Relaxed structures from a DFT study of these cases:
- a layer of atomic F on the Rh(111) surface; 5.3 F atoms/nm²
- subsurface interstitial F under the Rh(111) surface
- inward diffusion of F at the Rh(111) surface
- outward diffusion of F at the Rh(111) surface
- the transition state for diffusion of F into the Rh(111) surface

They can include metastable forms, forms that only their symmetry keeps from distorting, and reference structures, such as a clean host or a free molecule. Many lattices were held, and may come from another functional. Learned potentials proposed many of the starting structures, and made any amorphous part.

A slab (3 F and 54 Rh atoms), relaxed in rev-vdW-DF2 with the first 18 atoms held:
57
Lattice="8.0755 0 0 -4.0377 6.9936 0 0 0 24.5" pbc="T T F"
Rh 1.346 0.777 5.5
Rh 4.038 0.777 5.5
Rh 6.73 0.777 5.5
Rh 0 3.108 5.5
Rh 2.692 3.108 5.5
Rh 5.384 3.108 5.5
Rh -1.346 5.439 5.5
Rh 1.346 5.439 5.5
Rh 4.038 5.439 5.5
Rh 0 0 7.698
Rh 2.692 0 7.698
Rh 5.384 0 7.698
Rh -1.346 2.331 7.698
Rh 1.346 2.331 7.698
Rh 4.038 2.331 7.698
Rh -2.692 4.662 7.698
Rh 0 4.662 7.698
Rh 2.692 4.662 7.698
Rh 5.384 1.548 9.876
Rh -0.005 1.557 9.876
Rh 2.697 1.557 9.876
Rh -1.341 3.888 9.876
Rh 1.346 3.879 9.876
Rh 4.033 3.888 9.876
Rh -2.692 6.211 9.876
Rh -0.005 6.22 9.876
Rh 2.697 6.22 9.876
Rh 1.346 0.777 12.07
Rh 4.038 0.777 12.093
Rh 6.73 0.777 12.093
Rh 0 3.108 12.093
Rh 2.692 3.109 12.093
Rh 5.384 3.108 12.07
Rh -1.346 5.44 12.093
Rh 1.346 5.44 12.07
Rh 4.038 5.44 12.093
Rh 5.384 0.013 14.279
Rh -1.335 2.325 14.279
Rh 1.346 2.344 14.279
Rh 4.027 2.325 14.278
Rh -2.692 4.676 14.279
Rh -0.011 4.656 14.278
Rh 2.703 4.656 14.279
Rh -1.335 6.987 14.279
Rh 4.027 6.987 14.278
Rh 5.384 1.526 16.42
Rh -0.025 1.569 16.42
Rh 2.717 1.569 16.419
Rh -1.321 3.9 16.419
Rh 1.346 3.857 16.42
Rh 4.013 3.9 16.42
Rh -2.692 6.188 16.42
Rh -0.025 6.231 16.42
Rh 2.717 6.231 16.419
F 1.346 0.777 18.017
F 5.384 3.108 18.017
F 1.346 5.439 18.017

A slab (3 F and 54 Rh atoms), relaxed in rev-vdW-DF2 with the first 18 atoms held:
57
Lattice="8.0755 0 0 -4.0377 6.9936 0 0 0 24.5" pbc="T T F"
Rh 1.346 0.777 5.5
Rh 4.038 0.777 5.5
Rh 6.73 0.777 5.5
Rh 0 3.108 5.5
Rh 2.692 3.108 5.5
Rh 5.384 3.108 5.5
Rh -1.346 5.439 5.5
Rh 1.346 5.439 5.5
Rh 4.038 5.439 5.5
Rh 0 0 7.698
Rh 2.692 0 7.698
Rh 5.384 0 7.698
Rh -1.346 2.331 7.698
Rh 1.346 2.331 7.698
Rh 4.038 2.331 7.698
Rh -2.692 4.662 7.698
Rh 0 4.662 7.698
Rh 2.692 4.662 7.698
Rh 0.002 1.554 9.876
Rh 2.693 1.553 9.879
Rh 5.382 1.556 9.881
Rh -1.347 3.884 9.869
Rh 1.347 3.887 9.875
Rh 4.04 3.882 9.877
Rh -2.688 6.219 9.873
Rh 0.002 6.218 9.876
Rh 2.689 6.217 9.877
Rh 1.337 0.774 12.093
Rh 4.043 0.775 12.094
Rh 6.732 0.778 12.077
Rh 0.002 3.108 12.082
Rh 2.694 3.114 12.091
Rh 5.385 3.109 12.093
Rh -1.348 5.438 12.081
Rh 1.357 5.44 12.089
Rh 4.04 5.443 12.071
Rh 1.34 2.334 14.248
Rh -0.002 4.663 14.249
Rh -1.348 6.991 14.248
Rh 0.008 0.008 14.322
Rh 5.366 0.004 14.313
Rh 4.044 2.325 14.273
Rh 6.717 2.328 14.292
Rh -2.69 4.663 14.268
Rh 2.672 4.654 14.291
Rh 0.014 1.529 16.436
Rh 2.687 1.56 16.391
Rh -1.389 3.875 16.402
Rh 1.383 3.896 16.431
Rh 4.019 3.89 16.407
Rh -2.717 6.234 16.438
Rh 0.008 6.235 16.428
Rh 2.691 6.201 16.42
Rh 5.368 1.553 16.462
F 0.215 3.006 18.022
F -1.359 5.717 18.042
F 5.242 1.674 18.398

A slab (3 F and 54 Rh atoms), relaxed in rev-vdW-DF2 with the first 18 atoms held:
57
Lattice="8.0755 0 0 -4.0377 6.9936 0 0 0 24.5" pbc="T T F"
Rh 1.346 0.777 5.5
Rh 4.038 0.777 5.5
Rh 6.73 0.777 5.5
Rh 0 3.108 5.5
Rh 2.692 3.108 5.5
Rh 5.384 3.108 5.5
Rh -1.346 5.439 5.5
Rh 1.346 5.439 5.5
Rh 4.038 5.439 5.5
Rh 0 0 7.698
Rh 2.692 0 7.698
Rh 5.384 0 7.698
Rh -1.346 2.331 7.698
Rh 1.346 2.331 7.698
Rh 4.038 2.331 7.698
Rh -2.692 4.662 7.698
Rh 0 4.662 7.698
Rh 2.692 4.662 7.698
Rh 5.383 1.549 9.878
Rh -0.002 1.557 9.872
Rh 2.696 1.553 9.876
Rh -1.341 3.887 9.88
Rh 1.344 3.885 9.875
Rh 4.037 3.889 9.878
Rh -2.692 6.215 9.878
Rh -0.001 6.219 9.876
Rh 2.693 6.216 9.87
Rh 1.346 0.779 12.072
Rh 4.029 0.787 12.099
Rh 6.733 0.775 12.084
Rh 0.005 3.102 12.094
Rh 2.692 3.11 12.077
Rh 5.383 3.104 12.078
Rh -1.352 5.44 12.095
Rh 1.346 5.438 12.08
Rh 4.042 5.435 12.092
Rh 6.72 2.33 14.243
Rh 0.005 4.659 14.246
Rh 5.386 0.002 14.251
Rh 1.336 2.329 14.332
Rh 4.031 2.311 14.33
Rh -2.699 4.683 14.293
Rh 2.685 4.659 14.251
Rh -1.336 6.985 14.281
Rh 4.032 6.99 14.287
Rh -0.046 1.603 16.423
Rh 5.373 1.588 16.443
Rh -1.355 3.897 16.388
Rh 1.344 3.866 16.431
Rh 4.038 3.889 16.413
Rh -0.004 6.211 16.402
Rh 2.723 6.188 16.401
Rh 2.718 1.543 16.464
Rh -2.674 6.186 16.454
F 1.283 5.373 18.021
F 1.838 0.473 18.109
F 6.683 1.289 18.096

A slab (3 F and 54 Rh atoms), relaxed in rev-vdW-DF2 with the first 18 atoms held:
57
Lattice="8.0755 0 0 -4.0377 6.9936 0 0 0 24.5" pbc="T T F"
Rh 1.346 0.777 5.5
Rh 4.038 0.777 5.5
Rh 6.73 0.777 5.5
Rh 0 3.108 5.5
Rh 2.692 3.108 5.5
Rh 5.384 3.108 5.5
Rh -1.346 5.439 5.5
Rh 1.346 5.439 5.5
Rh 4.038 5.439 5.5
Rh 0 0 7.698
Rh 2.692 0 7.698
Rh 5.384 0 7.698
Rh -1.346 2.331 7.698
Rh 1.346 2.331 7.698
Rh 4.038 2.331 7.698
Rh -2.692 4.662 7.698
Rh 0 4.662 7.698
Rh 2.692 4.662 7.698
Rh 5.384 1.548 9.881
Rh -0.006 1.556 9.875
Rh 2.697 1.556 9.875
Rh -1.342 3.888 9.878
Rh 1.346 3.884 9.874
Rh 4.034 3.888 9.878
Rh -2.692 6.212 9.872
Rh -0.001 6.22 9.875
Rh 2.693 6.22 9.875
Rh 1.346 0.776 12.066
Rh 4.035 0.782 12.097
Rh 6.732 0.782 12.097
Rh 0.001 3.104 12.09
Rh 2.691 3.104 12.09
Rh 5.383 3.109 12.074
Rh -1.35 5.439 12.09
Rh 1.346 5.438 12.08
Rh 4.042 5.439 12.089
Rh 0.004 4.665 14.246
Rh 2.687 4.665 14.246
Rh 5.383 0.01 14.275
Rh 1.346 2.345 14.284
Rh 4.037 2.32 14.305
Rh 6.73 2.32 14.305
Rh -2.692 4.676 14.284
Rh -1.336 6.989 14.281
Rh 4.027 6.989 14.281
Rh -0.026 1.576 16.424
Rh 2.718 1.576 16.424
Rh -1.347 3.894 16.404
Rh 1.346 3.865 16.415
Rh 4.038 3.894 16.404
Rh -2.692 6.169 16.429
Rh -0.03 6.218 16.419
Rh 2.721 6.218 16.419
Rh 5.383 1.569 16.465
F 1.346 0.768 18.007
F 1.345 5.405 17.999
F 5.383 1.585 18.408

A slab (3 F and 54 Rh atoms), relaxed in rev-vdW-DF2 with the first 18 atoms held:
57
Lattice="8.0755 0 0 -4.0377 6.9936 0 0 0 24.5" pbc="T T F"
Rh 1.346 0.777 5.5
Rh 4.038 0.777 5.5
Rh 6.73 0.777 5.5
Rh 0 3.108 5.5
Rh 2.692 3.108 5.5
Rh 5.384 3.108 5.5
Rh -1.346 5.439 5.5
Rh 1.346 5.439 5.5
Rh 4.038 5.439 5.5
Rh 0 0 7.698
Rh 2.692 0 7.698
Rh 5.384 0 7.698
Rh -1.346 2.331 7.698
Rh 1.346 2.331 7.698
Rh 4.038 2.331 7.698
Rh -2.692 4.662 7.698
Rh 0 4.662 7.698
Rh 2.692 4.662 7.698
Rh -0.001 1.552 9.877
Rh 2.692 1.554 9.866
Rh 5.384 1.553 9.876
Rh -1.346 3.885 9.877
Rh 1.347 3.887 9.877
Rh 4.037 3.887 9.876
Rh -2.694 6.217 9.877
Rh 0.002 6.216 9.877
Rh 2.692 6.216 9.88
Rh 1.347 0.778 12.084
Rh 4.037 0.777 12.084
Rh 6.73 0.787 12.096
Rh -0.004 3.11 12.076
Rh 2.692 3.107 12.084
Rh 5.387 3.11 12.076
Rh -1.346 5.435 12.076
Rh 1.337 5.435 12.096
Rh 4.046 5.435 12.096
Rh 0.004 0.002 14.246
Rh 5.379 0.002 14.247
Rh 2.692 4.657 14.247
Rh 1.341 2.333 14.264
Rh 4.043 2.334 14.26
Rh 6.729 2.317 14.331
Rh 0.012 4.67 14.331
Rh 5.371 4.67 14.331
Rh -1.346 6.989 14.265
Rh -0.024 1.547 16.443
Rh 5.407 1.55 16.441
Rh 2.692 1.554 16.367
Rh -1.346 3.885 16.432
Rh 1.337 3.908 16.441
Rh 4.047 3.908 16.441
Rh -2.71 6.2 16.444
Rh 0.016 6.197 16.442
Rh 2.691 6.215 16.374
F 0.985 0.57 18.078
F 4.363 0.587 18.069
F 2.69 3.473 18.067

A slab (3 F and 54 Rh atoms), relaxed in rev-vdW-DF2 with the first 18 atoms held:
57
Lattice="8.0755 0 0 -4.0377 6.9936 0 0 0 24.5" pbc="T T F"
Rh 1.346 0.777 5.5
Rh 4.038 0.777 5.5
Rh 6.73 0.777 5.5
Rh 0 3.108 5.5
Rh 2.692 3.108 5.5
Rh 5.384 3.108 5.5
Rh -1.346 5.439 5.5
Rh 1.346 5.439 5.5
Rh 4.038 5.439 5.5
Rh 0 0 7.698
Rh 2.692 0 7.698
Rh 5.384 0 7.698
Rh -1.346 2.331 7.698
Rh 1.346 2.331 7.698
Rh 4.038 2.331 7.698
Rh -2.692 4.662 7.698
Rh 0 4.662 7.698
Rh 2.692 4.662 7.698
Rh 0.009 1.55 9.872
Rh 2.689 1.558 9.867
Rh 5.377 1.55 9.868
Rh -1.336 3.891 9.882
Rh 1.353 3.886 9.881
Rh 4.032 3.885 9.878
Rh -2.692 6.206 9.874
Rh 0.004 6.211 9.865
Rh 2.693 6.209 9.877
Rh 1.302 0.785 12.04
Rh 4.086 0.812 11.992
Rh 6.72 0.79 12.065
Rh 0.009 3.104 12.118
Rh 2.686 3.082 12.121
Rh 5.385 3.107 12.076
Rh -1.354 5.399 12.067
Rh 1.327 5.442 12.111
Rh 4.038 5.435 12.098
F 2.936 0.17 13.775
Rh 3.883 6.981 14.245
Rh 5.367 0.005 14.293
Rh 1.344 2.354 14.349
Rh 6.711 2.351 14.269
Rh 2.676 4.65 14.279
Rh 5.366 4.63 14.273
Rh -0.008 4.652 14.311
Rh 4.033 2.348 14.35
Rh -2.107 6.774 15.543
Rh -0.005 1.562 16.407
Rh 5.451 1.577 16.437
Rh 1.376 3.834 16.494
Rh -1.335 3.936 16.477
Rh 4.079 3.961 16.456
Rh 0.123 6.182 16.518
Rh 2.789 6.231 16.507
Rh 2.939 1.688 16.787
Rh -2.939 5.892 17.591
F 1.645 5.237 18.15
F 2.053 0.648 18.427

A slab (3 F and 54 Rh atoms), relaxed in rev-vdW-DF2 with the first 18 atoms held:
57
Lattice="8.0755 0 0 -4.0377 6.9936 0 0 0 24.5" pbc="T T F"
Rh 1.346 0.777 5.5
Rh 4.038 0.777 5.5
Rh 6.73 0.777 5.5
Rh 0 3.108 5.5
Rh 2.692 3.108 5.5
Rh 5.384 3.108 5.5
Rh -1.346 5.439 5.5
Rh 1.346 5.439 5.5
Rh 4.038 5.439 5.5
Rh 0 0 7.698
Rh 2.692 0 7.698
Rh 5.384 0 7.698
Rh -1.346 2.331 7.698
Rh 1.346 2.331 7.698
Rh 4.038 2.331 7.698
Rh -2.692 4.662 7.698
Rh 0 4.662 7.698
Rh 2.692 4.662 7.698
Rh -0.045 1.58 9.828
Rh 2.736 1.58 9.828
Rh -2.692 6.165 9.829
Rh 5.383 1.551 9.898
Rh -1.343 3.887 9.898
Rh 1.346 3.886 9.901
Rh 4.034 3.887 9.898
Rh 0.001 6.216 9.901
Rh 2.691 6.216 9.901
Rh 1.346 0.777 11.733
Rh 4.028 0.778 12.148
Rh 6.739 0.778 12.148
Rh 0.004 3.1 12.148
Rh 2.688 3.1 12.148
Rh -1.352 5.447 12.148
Rh 1.346 5.439 12.115
Rh 4.043 5.448 12.148
Rh 5.383 3.108 12.151
F 1.345 0.777 13.675
Rh 0.009 4.667 14.332
Rh 2.681 4.667 14.332
Rh 1.345 6.982 14.332
Rh -1.33 2.321 14.38
Rh 4.021 2.321 14.38
Rh -2.693 4.681 14.38
Rh 1.345 2.576 14.61
Rh -1.134 6.87 14.61
Rh 3.825 6.871 14.61
Rh 5.383 1.576 16.52
Rh -1.364 3.875 16.519
Rh 4.056 3.875 16.52
Rh -0.056 1.585 16.596
Rh 2.746 1.586 16.596
Rh -2.693 6.153 16.596
Rh 1.345 3.932 16.671
Rh 0.04 6.193 16.671
Rh 2.65 6.193 16.671
F 1.345 0.78 18.164
F 1.346 5.437 18.321

A slab (3 F and 54 Rh atoms), relaxed in rev-vdW-DF2 with the first 18 atoms held:
57
Lattice="8.0755 0 0 -4.0377 6.9936 0 0 0 24.5" pbc="T T F"
Rh 1.346 0.777 5.5
Rh 4.038 0.777 5.5
Rh 6.73 0.777 5.5
Rh 0 3.108 5.5
Rh 2.692 3.108 5.5
Rh 5.384 3.108 5.5
Rh -1.346 5.439 5.5
Rh 1.346 5.439 5.5
Rh 4.038 5.439 5.5
Rh 0 0 7.698
Rh 2.692 0 7.698
Rh 5.384 0 7.698
Rh -1.346 2.331 7.698
Rh 1.346 2.331 7.698
Rh 4.038 2.331 7.698
Rh -2.692 4.662 7.698
Rh 0 4.662 7.698
Rh 2.692 4.662 7.698
Rh -0.009 1.548 9.871
Rh 2.699 1.557 9.878
Rh 5.375 1.557 9.869
Rh -1.347 3.889 9.877
Rh 1.347 3.892 9.872
Rh 4.038 3.892 9.881
Rh -2.694 6.215 9.871
Rh -0.005 6.219 9.876
Rh 2.689 6.212 9.867
Rh 6.757 0.796 11.996
Rh 1.343 0.78 12.069
Rh 4.017 0.78 12.081
Rh 0.004 3.086 12.067
Rh 2.709 3.105 12.117
Rh 5.38 3.096 12.098
Rh -1.351 5.446 12.085
Rh 1.336 5.41 12.059
Rh 4.021 5.449 12.113
F 5.813 0.198 13.954
Rh -0.051 4.596 14.202
Rh 2.633 0.007 14.266
Rh 1.363 2.331 14.267
Rh 4.017 2.31 14.344
Rh -1.299 2.359 14.325
Rh 2.697 4.657 14.284
Rh 5.374 4.656 14.277
Rh -4 6.991 14.366
Rh 0.713 6.532 15.611
Rh 1.34 4.012 16.386
Rh 2.771 1.542 16.513
Rh 0.029 1.641 16.491
Rh 5.45 1.767 16.545
Rh -1.312 3.946 16.464
Rh 4.024 3.924 16.455
Rh -2.602 6.152 16.479
Rh 2.917 6.275 16.788
Rh -0.387 5.953 17.64
F 1.371 1.547 18.158
F 1.592 6.266 18.462

A slab (3 F and 54 Rh atoms), relaxed in rev-vdW-DF2 with the first 18 atoms held:
57
Lattice="8.0755 0 0 -4.0377 6.9936 0 0 0 24.5" pbc="T T F"
Rh 1.346 0.777 5.5
Rh 4.038 0.777 5.5
Rh 6.73 0.777 5.5
Rh 0 3.108 5.5
Rh 2.692 3.108 5.5
Rh 5.384 3.108 5.5
Rh -1.346 5.439 5.5
Rh 1.346 5.439 5.5
Rh 4.038 5.439 5.5
Rh 0 0 7.698
Rh 2.692 0 7.698
Rh 5.384 0 7.698
Rh -1.346 2.331 7.698
Rh 1.346 2.331 7.698
Rh 4.038 2.331 7.698
Rh -2.692 4.662 7.698
Rh 0 4.662 7.698
Rh 2.692 4.662 7.698
Rh 5.384 1.499 9.83
Rh -1.298 3.913 9.83
Rh 3.99 3.913 9.83
Rh -0.001 1.555 9.903
Rh 2.693 1.555 9.903
Rh 1.346 3.885 9.896
Rh -2.692 6.216 9.903
Rh 0 6.216 9.896
Rh 2.692 6.217 9.896
Rh 5.384 3.108 11.727
Rh 1.346 0.777 12.112
Rh 4.034 0.788 12.148
Rh 6.733 0.788 12.148
Rh -0.008 3.1 12.148
Rh 2.699 3.1 12.148
Rh -1.357 5.438 12.148
Rh 4.049 5.437 12.148
Rh 1.346 5.44 12.159
F 5.384 3.108 13.66
Rh 5.383 0.006 14.339
Rh -0.005 4.66 14.339
Rh 2.697 4.66 14.339
Rh 1.346 2.337 14.38
Rh -1.341 6.99 14.38
Rh 4.032 6.991 14.38
Rh -1.14 2.212 14.622
Rh 3.832 2.212 14.622
Rh -2.692 4.9 14.622
Rh 1.346 3.876 16.529
Rh -0.008 6.222 16.529
Rh 2.701 6.222 16.529
Rh 5.383 1.554 16.582
Rh -1.346 3.886 16.581
Rh 4.038 3.885 16.582
Rh 0.029 1.538 16.684
Rh 2.663 1.538 16.684
Rh -2.692 6.249 16.684
F 1.346 5.44 18.14
F 1.346 0.776 18.33

A slab (3 F and 54 Rh atoms), relaxed in rev-vdW-DF2 with the first 18 atoms held:
57
Lattice="8.0755 0 0 -4.0377 6.9936 0 0 0 24.5" pbc="T T F"
Rh 1.346 0.777 5.5
Rh 4.038 0.777 5.5
Rh 6.73 0.777 5.5
Rh 0 3.108 5.5
Rh 2.692 3.108 5.5
Rh 5.384 3.108 5.5
Rh -1.346 5.439 5.5
Rh 1.346 5.439 5.5
Rh 4.038 5.439 5.5
Rh 0 0 7.698
Rh 2.692 0 7.698
Rh 5.384 0 7.698
Rh -1.346 2.331 7.698
Rh 1.346 2.331 7.698
Rh 4.038 2.331 7.698
Rh -2.692 4.662 7.698
Rh 0 4.662 7.698
Rh 2.692 4.662 7.698
Rh 0.002 1.559 9.877
Rh 2.695 1.556 9.878
Rh 5.382 1.552 9.877
Rh -1.34 3.886 9.875
Rh 1.346 3.885 9.879
Rh 4.035 3.888 9.879
Rh -2.693 6.215 9.87
Rh 0.002 6.218 9.87
Rh 2.693 6.215 9.877
Rh 1.347 0.774 12.073
Rh 4.047 0.784 12.091
Rh 6.733 0.78 12.077
Rh -0.004 3.097 12.099
Rh 2.695 3.104 12.097
Rh 5.389 3.109 12.074
Rh -1.347 5.439 12.078
Rh 1.346 5.447 12.085
Rh 4.038 5.447 12.094
Rh 2.684 0.003 14.246
Rh -2.687 4.658 14.248
Rh 2.689 4.665 14.244
Rh -1.332 2.333 14.328
Rh 1.343 2.347 14.285
Rh 4.02 2.314 14.292
Rh -0.001 4.663 14.252
Rh 1.336 6.982 14.291
Rh 4.027 6.984 14.327
Rh 2.707 1.582 16.441
Rh 5.378 1.555 16.422
Rh -1.354 3.852 16.433
Rh 1.367 3.894 16.42
Rh 4.053 3.869 16.387
Rh -2.717 6.177 16.399
Rh -0.005 6.257 16.402
Rh -0.012 1.577 16.46
Rh 2.7 6.199 16.454
F -1.327 5.384 18.007
F 1.357 1.262 18.089
F 1.878 5.133 18.111

A slab (3 F and 54 Rh atoms), relaxed in rev-vdW-DF2 with the first 18 atoms held:
57
Lattice="8.0755 0 0 -4.0377 6.9936 0 0 0 24.5" pbc="T T F"
Rh 1.346 0.777 5.5
Rh 4.038 0.777 5.5
Rh 6.73 0.777 5.5
Rh 0 3.108 5.5
Rh 2.692 3.108 5.5
Rh 5.384 3.108 5.5
Rh -1.346 5.439 5.5
Rh 1.346 5.439 5.5
Rh 4.038 5.439 5.5
Rh 0 0 7.698
Rh 2.692 0 7.698
Rh 5.384 0 7.698
Rh -1.346 2.331 7.698
Rh 1.346 2.331 7.698
Rh 4.038 2.331 7.698
Rh -2.692 4.662 7.698
Rh 0 4.662 7.698
Rh 2.692 4.662 7.698
Rh 0.002 1.547 9.879
Rh 5.378 1.548 9.87
Rh 2.688 1.556 9.876
Rh -1.344 3.895 9.869
Rh 1.344 3.889 9.881
Rh 4.03 3.888 9.872
Rh -2.699 6.219 9.868
Rh 0.005 6.223 9.866
Rh 2.688 6.214 9.882
Rh -1.339 5.404 11.995
Rh 1.334 0.792 12.078
Rh 4.057 0.802 12.061
Rh 6.726 0.774 12.112
Rh -0.007 3.103 12.078
Rh 2.686 3.107 12.087
Rh 5.404 3.116 12.054
Rh 4.05 5.449 12.11
Rh 1.33 5.453 12.119
F -1.315 6.539 13.97
Rh 4.082 2.419 14.206
Rh 5.384 0.005 14.303
Rh 8.056 0.007 14.296
Rh -1.318 2.309 14.312
Rh 1.335 2.348 14.272
Rh 5.383 4.632 14.279
Rh 2.69 4.666 14.285
Rh 0.042 4.622 14.358
Rh 2.842 0.772 15.641
Rh 5.313 1.533 16.448
Rh -1.371 3.837 16.442
Rh -0.015 1.509 16.466
Rh 1.446 3.777 16.484
Rh 4.025 3.868 16.452
Rh -2.825 6.076 16.52
Rh 2.657 6.185 16.456
Rh 0.082 5.937 16.803
Rh 2.917 2.025 17.685
F 0.996 1.386 18.346
F 3.602 0.077 18.469

A slab (3 F and 54 Rh atoms), relaxed in rev-vdW-DF2 with the first 18 atoms held:
57
Lattice="8.0755 0 0 -4.0377 6.9936 0 0 0 24.5" pbc="T T F"
Rh 1.346 0.777 5.5
Rh 4.038 0.777 5.5
Rh 6.73 0.777 5.5
Rh 0 3.108 5.5
Rh 2.692 3.108 5.5
Rh 5.384 3.108 5.5
Rh -1.346 5.439 5.5
Rh 1.346 5.439 5.5
Rh 4.038 5.439 5.5
Rh 0 0 7.698
Rh 2.692 0 7.698
Rh 5.384 0 7.698
Rh -1.346 2.331 7.698
Rh 1.346 2.331 7.698
Rh 4.038 2.331 7.698
Rh -2.692 4.662 7.698
Rh 0 4.662 7.698
Rh 2.692 4.662 7.698
Rh 0.001 1.551 9.883
Rh 2.688 1.554 9.877
Rh 5.379 1.552 9.87
Rh -1.347 3.888 9.867
Rh 1.344 3.886 9.869
Rh 4.037 3.886 9.871
Rh -2.697 6.221 9.872
Rh -0.002 6.218 9.881
Rh 2.687 6.218 9.872
Rh 1.361 0.763 12.109
Rh 4.037 0.788 12.08
Rh 6.736 0.779 12.081
Rh -0.007 3.102 12.065
Rh 2.691 3.098 12.084
Rh 5.39 3.117 12.078
Rh 1.335 5.445 12.086
Rh 4.05 5.443 12.088
Rh -1.354 5.47 12.061
Rh 1.341 2.316 14.245
Rh 4.042 2.375 14.246
Rh 0.001 4.585 14.215
Rh -2.682 4.68 14.234
Rh 0.003 0.009 14.284
Rh 5.441 0.001 14.252
Rh 6.736 2.314 14.279
Rh 2.699 4.653 14.276
F -0.839 6.772 14.712
Rh 2.68 1.349 16.277
Rh 5.327 1.554 16.404
Rh -1.416 3.86 16.387
Rh 1.278 3.966 16.396
Rh -2.799 6.144 16.425
Rh 2.669 6.2 16.436
Rh -0.016 1.544 16.473
Rh 4.014 3.874 16.53
Rh -0.072 6.177 16.65
Rh 2.394 2.749 18.19
F 0.547 1.781 18.539
F 0.399 5.966 18.501

A slab (3 F and 54 Rh atoms), relaxed in rev-vdW-DF2 with the first 18 atoms held:
57
Lattice="8.0755 0 0 -4.0377 6.9936 0 0 0 24.5" pbc="T T F"
Rh 1.346 0.777 5.5
Rh 4.038 0.777 5.5
Rh 6.73 0.777 5.5
Rh 0 3.108 5.5
Rh 2.692 3.108 5.5
Rh 5.384 3.108 5.5
Rh -1.346 5.439 5.5
Rh 1.346 5.439 5.5
Rh 4.038 5.439 5.5
Rh 0 0 7.698
Rh 2.692 0 7.698
Rh 5.384 0 7.698
Rh -1.346 2.331 7.698
Rh 1.346 2.331 7.698
Rh 4.038 2.331 7.698
Rh -2.692 4.662 7.698
Rh 0 4.662 7.698
Rh 2.692 4.662 7.698
Rh -0.001 1.558 9.876
Rh 2.693 1.555 9.878
Rh 5.381 1.552 9.878
Rh -1.341 3.887 9.877
Rh 1.344 3.883 9.876
Rh 4.034 3.888 9.88
Rh -2.693 6.213 9.872
Rh 0 6.218 9.87
Rh 2.693 6.215 9.875
Rh 1.344 0.776 12.072
Rh 4.039 0.783 12.092
Rh 6.728 0.777 12.077
Rh -0.005 3.095 12.099
Rh 2.694 3.103 12.096
Rh 5.388 3.11 12.078
Rh -1.346 5.444 12.083
Rh 1.347 5.441 12.08
Rh 4.04 5.448 12.095
Rh -2.687 4.655 14.243
Rh 2.691 4.668 14.246
Rh -1.326 2.336 14.33
Rh 1.348 2.345 14.282
Rh 4.023 2.315 14.293
Rh -0.004 4.664 14.251
Rh -4.033 6.986 14.332
Rh -1.342 6.991 14.284
Rh 1.351 6.99 14.255
Rh 5.38 1.554 16.414
Rh -1.369 3.859 16.442
Rh 1.353 3.885 16.404
Rh 4.033 3.872 16.389
Rh -2.713 6.155 16.421
Rh 2.709 6.223 16.433
Rh 0.007 6.26 16.401
Rh -0.004 1.582 16.464
Rh 2.709 1.585 16.453
F 1.458 5.398 18.025
F 1.362 1.35 18.108
F -1.718 5.169 18.087

A slab (3 F and 54 Rh atoms), relaxed in rev-vdW-DF2 with the first 18 atoms held:
57
Lattice="8.0755 0 0 -4.0377 6.9936 0 0 0 24.5" pbc="T T F"
Rh 1.346 0.777 5.5
Rh 4.038 0.777 5.5
Rh 6.73 0.777 5.5
Rh 0 3.108 5.5
Rh 2.692 3.108 5.5
Rh 5.384 3.108 5.5
Rh -1.346 5.439 5.5
Rh 1.346 5.439 5.5
Rh 4.038 5.439 5.5
Rh 0 0 7.698
Rh 2.692 0 7.698
Rh 5.384 0 7.698
Rh -1.346 2.331 7.698
Rh 1.346 2.331 7.698
Rh 4.038 2.331 7.698
Rh -2.692 4.662 7.698
Rh 0 4.662 7.698
Rh 2.692 4.662 7.698
Rh 5.377 1.547 9.867
Rh 0.01 1.553 9.883
Rh 2.69 1.561 9.866
Rh -1.338 3.89 9.873
Rh 1.352 3.887 9.883
Rh 4.033 3.884 9.876
Rh -2.694 6.211 9.875
Rh 0.001 6.21 9.866
Rh 2.691 6.21 9.876
Rh 4.087 0.795 11.991
Rh 1.31 0.784 12.054
Rh 6.727 0.784 12.068
Rh 0.004 3.118 12.12
Rh 2.687 3.092 12.116
Rh 5.393 3.094 12.06
Rh -1.36 5.408 12.069
Rh 1.321 5.45 12.118
Rh 4.034 5.444 12.088
F 2.933 0.32 13.843
Rh 5.307 4.563 14.217
Rh 5.419 0.002 14.322
Rh 8.049 0.013 14.26
Rh -1.343 2.328 14.28
Rh 4.023 2.335 14.329
Rh 1.318 2.408 14.345
Rh -0.027 4.695 14.323
Rh 2.673 4.673 14.287
Rh -1.9 6.482 15.552
Rh 0.009 1.58 16.433
Rh 5.413 1.601 16.446
Rh -1.38 3.955 16.442
Rh 2.816 6.255 16.442
Rh 1.346 3.851 16.514
Rh 4.041 3.946 16.474
Rh 2.802 1.674 16.631
Rh 0.274 6.228 16.749
Rh -3.052 5.959 17.584
F 1.031 5.007 18.301
F 1.976 0.711 18.368
